First-principles data

Co6HfZr2Si6 (I4/mmm), Ni substituting for Co (site 2 of 2), 4.17% Ni / r2SCAN+rVV10 / near-Fermi-level density of states (DOS, window half-width ≈ 0.4 eV) 0.496 states/eV per atom
Hf2Nb2TiC5 (R3m), Mn at the Ti position, 1 in 4 / r2SCAN+rVV10 / near-Fermi-level density of states (DOS, window half-width ≈ 0.4 eV) 0.275 states/eV per atom / near-EF spin polarization -0.31 % / cell spin magnetic moment 2.272 μ_B / largest single-site spin moment (m_max) 2.677 μ_B
CrAg8 (I4/mmm) / PBEsol / near-Fermi-level density of states (DOS, window half-width ≈ 0.4 eV) 0.316 states/eV per atom / largest single-site spin moment (m_max) 3.859 μ_B
CoPdAu2In (P3m1), neutral Co-on-Au antisite (8-fold site), 30-atom cell / vdW-DF-C09 / near-Fermi-level density of states (DOS, window half-width ≈ 0.4 eV) 1.146 states/eV per atom / near-EF spin polarization -7.96 % / cell spin magnetic moment 1.684 μ_B / largest single-site spin moment (m_max) 1.856 μ_B
TaRuGe (P-6m2), neutral missing Ta atom, 36-atom cell / v2-sregTM / near-Fermi-level density of states (DOS, window half-width ≈ 0.4 eV) 0.598 states/eV per atom
Pt16ZrSn15 (P-6m2) / HSE03 / near-Fermi-level density of states (DOS, window half-width ≈ 0.4 eV) 0.309 states/eV per atom
scandium digermanide (Fddd) / vdW-DF2 / near-Fermi-level density of states (DOS, window half-width ≈ 0.4 eV) 0.444 states/eV per atom
ordered Hf0.875Zr0.125N (P-1) / r2SCAN+D3(BJ)-ATM / near-Fermi-level density of states (DOS, window half-width ≈ 0.4 eV) 0.306 states/eV per atom